crystal  case  functional  result
hexagonal gallium nitride  substitutional iridium impurity at the gallium site, charge -1, spin 3/2, about C3v symmetry, nucleus: Ga with 4 N at 1.95 Å, 5.25 Å from the atom with the most spin  HSE06 hybrid DFT  ⁶⁹Ga quadrupole coupling constant -0.74 MHz; Voronoi spin population of the atom 0.003 electrons; atomic s spin population ρ_s (PAW sphere) 0.001 electrons; p-projected spin magnetization within the atom's PAW sphere 0.002 electrons
beta-gallium oxide  fluorine-iron pair (F_O–Fe_Ga), charge +1, spin 5/2, on the O site with 3 Ga at a mean 1.91 Å and the Ga site with 6 O at a mean 2.00 Å, about C1 symmetry, nucleus: Ga with 4 O at 1.83 to 1.86 Å, 3.35 Å from the atom with the most spin  HSE06 hybrid DFT  ⁶⁹Ga quadrupole coupling constant 15.5 MHz; quadrupole asymmetry parameter 0.68; Voronoi spin population of the atom 0.007 electrons; atomic s spin population ρ_s (PAW sphere) 0.002 electrons; p-projected spin magnetization within the atom's PAW sphere 0.004 electrons; integrated d spin density inside the atomic PAW sphere 0.003 electrons